Task: estimate the HSE result for O8 P2 Sr1 Zr1 [C2/m] (keeping the BaZrP2O8 lattice).
Answer: calculated smallest direct gap 5.866 eV

Task: estimate the MACE-MPA-0 (machine-learned potential) result for C1 N1 Si2 Zr4 [P-3m1] (-1.5% equibiaxial strain in (0001)).
Answer: volume 15.7 Å³/atom

Task: estimate the SevenNet-l3i5 (machine-learned potential) result for K2 Pd3 Se4 [Fmmm] (remark: without LO-TO splitting).
Answer: top optical phonon 214 cm-1

Q: What does SevenNet-0+D3(BJ) (machine-learned potential) give for Ge1 Mg1 O6 Sc2 [R3]?
A: The shear modulus (Hill average) is 79.38 GPa, the Young's modulus (Hill average) is 205.3 GPa, the elastic constant C11 is 303.6 GPa, the elastic constant C12 is 146.8 GPa, the elastic constant C13 is 100.0 GPa and the elastic constant C33 is 222.2 GPa.

Q: What does vdW-DF-cx give for O3 S3 Sc1 Sr2 W1 [Cm] (remark: doubtful: it includes the strain energy of another functional's geometry)?
A: The energy of formation is -2.28 eV/atom.

Q: What does LDA give for ordered ZrAs0.5P0.5 [R3m] (remark: doubtful: it includes the strain energy of another functional's geometry)?
A: The energy of formation is -1.40 eV/atom.

Task: estimate the r²SCAN result for Al4AsSb3 [I-42m].
Answer: mean electron mass 0.25 m_e

Q: What does PBEsol+DMFT give for Ba3 Bi2 Fe1 O9 [P-3m1] (under an applied pressure of 1.5 GPa)?
A: The largest lasting moment of a d shell in the paramagnet is 4.439 μB and the largest instantaneous moment of a d shell is 4.506 μB.

Q: What does MS-B86bl give for Ca1 Cr1 F6 [R-3] (remark: doubtful: it includes the strain energy of another functional's geometry)?
A: The energy of formation is -2.88 eV/atom.

Task: estimate the r²SCAN result for Ca2Cd3Se4Te [Cm] (+0.75% uniaxial strain along [100]).
Answer: volume 25.6 Å³/atom

Q: What does rVV10 give for NbPtS3Se [Pm]?
A: The density of states within about 0.4 eV of the Fermi level is 0.427 states/eV per atom.

Task: estimate the GGA-PBEsol result for Ca1 Lu1 Rh2 [P4/mmm].
Answer: bulk modulus 98 GPa

Task: estimate the r²SCAN result for Al2 Nb1 O8 Ta1 [Imm2].
Answer: mean electron mass 1.66 m_e

Task: estimate the BLYP result for YAlO2S [P4mm].
Answer: calculated smallest direct gap 3.245 eV

Q: What does Stillinger-Weber (force field) give for Cd3 S1 Te3 Zn1 [R3m]?
A: The volume is 30.1 Å³/atom.

Task: estimate the r²SCAN result for Ag3 Bi1 Cd2 O6 [C2/m].
Answer: volume 15.7 Å³/atom

Q: What does GGA-PBEsol give for Ga1 In1 P1 Sb1 [R3m] (+2.4% strain applied along the [0001] axis)?
A: The lowest optical phonon at the zone centre (negative if imaginary) is 32.86 cm⁻¹.

Task: estimate the DD-r2SCANH result for ordered Hf0.5Zr0.5O2 [P2/c].
Answer: calculated smallest direct gap 7.000 eV

Q: What does PBEsol+D3 give for Cd1 Hg1 Mg1 S3 [Imm2]?
A: The hole mass (harmonic mean over directions) is 0.309 m_e.

Task: estimate the optB88-vdW result for In2GaAlP3Sb [Cm] (+2% biaxial strain in the (001) plane).
Answer: energy relative to the unstrained cell 5.416 meV/atom and mean in-plane stress, positive in tension 1.660 GPa

Task: estimate the WC result for Ga2 In1 Zn1 [P4/mmm].
Answer: volume 19.5 Å³/atom

Q: What does r2SCAN+D3(BJ)-ATM give for Ca6 S3 Se1 Te2 [C2] (remark: doubtful)?
A: The mean electron mass is 0.40 m_e.

Q: What does GGA-PBEsol give for Fe1 Mn2 Pb1 [P4/mmm]?
A: The net moment is 1.98 μB/atom.

Q: What does r2SCAN+SOC give for N4 Nb2 Ti1 W1 [Pmm2]?
A: The energy of formation is -1.19 eV/atom.

Task: estimate the LDA result for Al1 As2 Ga5 N4 [P3m1] (keeping the Ga5AlN4P2 lattice).
Answer: calculated band gap 0.00 eV

Q: What does HISS give for FeS [P4/nmm] (+2% uniaxial strain along [100])?
A: The density of states within about 0.2 eV of the Fermi level is 0.286 states/eV per atom and the mean Fermi velocity is 4.894 10⁵ m/s.

Q: What does GGA-PBEsol give for Ga5P4Sb [Cm]?
A: The energy of formation is -0.32 eV/atom.

Task: estimate the r²SCAN result for N2 Ta1 Zr1 [P-62m].
Answer: density 10.84 g/cm³, mean distance to the nearest neighbour 2.260 Å, lattice constant a 5.240 Å, lattice constant c 5.803 Å and mean distance from the Zr site to its 6 nearest neighbours 2.277 Å

Task: estimate the PBEsol+SOC result for La1 Pt1 Zn1 [P63/mmc] (remark: doubtful).
Answer: density of states within about 0.2 eV of the Fermi level 0.695 states/eV per atom

Task: estimate the GGA-PBEsol result for ordered GaAs0.5Sb0.5 [I-42d].
Answer: highest zone-centre vibration of the computed cell 252.2 cm⁻¹

Task: estimate the HSE result for Sr2SiO4 [P21/m] (remark: doubtful: it includes the strain energy of another functional's geometry).
Answer: energy of formation -3.06 eV/atom
In experiments on Sr2SiO4 (phase not stated), the formation enthalpy is -2304.5 kJ/mol (298 K).

Q: What does SevenNet-0 (machine-learned potential) give for Cd3 Mg2 Se3 Te2 [R3m] (uniaxial ε_[0001] = -3.6%, ε_⊥ = 0)?
A: The lowest optical phonon at the zone centre (negative if imaginary) is 21.21 cm⁻¹.